{"formula": "RbCuTeS3", "sg": "P213", "xc": "r2SCAN+rVV10", "average volume per atom [Å³/atom]": 30}
{"formula": "SmFeO3", "sg": "R3c", "xc": "r2SCAN+U", "highest longitudinal piezoelectric charge constant [pC/N]": 47.0, "e_33,max [C/m²]": 6.18, "max. clamped-film piezoelectric constant e31,f [C/m²]": 2.56, "hydrostatic charge constant (d_h) [pC/N]": 33.5, "lowest eigenvalue of the piezoelectric strain tensor d_3jk (field along polar axis 3) [pC/N]": -6.7, "largest shear piezoelectric strain constant [pC/N]": 40.0}
{"formula": "Cs4Te3SeS2", "sg": "P-1", "xc": "r2SCAN+rVV10", "density ρ [g/cm3]": 4.54, "energy relative to competing phases [meV/atom]": 19, "cohesive energy E_c [eV atom⁻¹]": 2.94}
{"formula": "Cu2MoO4", "sg": "C2/c", "xc": "DFT-r2SCAN", "average volume per atom [Å³/atom]": 17}
{"formula": "TiSnO3", "sg": "P6322", "xc": "HSE06 with spin-orbit coupling where it matters, at 300 K", "density of states effective mass of holes calculated with the HSE06 hybrid functional [m₀]": 0.46}
{"formula": "NaLiAlBTe4", "sg": "I-4", "xc": "B3LYP", "theoretical smallest valence-to-conduction band separation at the same k-point [eV]": 3.47, "theoretical E_g^SOC [eV]": 2.89, "density ρ [g/cm3]": 4.09, "energy relative to competing phases [meV/atom]": 112}
{"formula": "Mg3AlB6O", "sg": "R3m", "case": "(01-18) surface", "xc": "DFT-r2SCAN", "surface energy γ [J m⁻²]": 2.0}
{"formula": "BaGe2As2", "sg": "P42mc", "case": "temperature: 900, bands: hse06, carriers: holes, doping: 19", "xc": "AMSET without the carriers' screening of phonons (r2SCAN's bands fitted to HSE06's, with spin-orbit coupling)", "p-type Seebeck coefficient S (10¹⁹ cm⁻³, 900 K, AMSET) [μV K⁻¹]": 284, "maximum p-type power factor at 900 K from AMSET [μW/(cm K²)]": 6.3, "AMSET best-axis power factor S²σ at optimal hole doping at 900 K [μW/(cm K²)]": 6.6, "best-to-worst-axis S²σ ratio at 900 K from AMSET, at the hole concentration that maximises the best-axis S²σ": 1.2, "ZT_max (p-type, T = 900 K, κ_ph assumed)": 0.43}
{"formula": "Fe3Te", "sg": "P4/nmm", "xc": "DFT-r2SCAN", "average volume per atom [Å³/atom]": 19}
{"formula": "CClF3", "sg": "R3m", "case": "(11-20) surface plane", "xc": "r2SCAN+rVV10", "surface energy γ [J m⁻²]": 0.1}
{"formula": "NaZnInMoN4", "sg": "Pc", "xc": "DFT-HSE06", "formation energy from the elements [eV atom⁻¹]": -0.2}
{"formula": "Rb3Bi4O12", "sg": "Im-3m", "xc": "DFT-r2SCAN", "charge-current spin polarization P_j (majority spin positive) [%]": 4, "minimum plasma frequency over all directions [eV]": 2.36, "highest Drude plasma frequency along any direction [eV]": 2.36, "resistivity × mean free path (ρλ) [10⁻¹⁶ Ω m²]": 32.7, "(ρλ)_min (best transport axis) [10⁻¹⁶ Ω m²]": 32.7, "ρλ along the worst axis [10⁻¹⁶ Ω m²]": 32.7}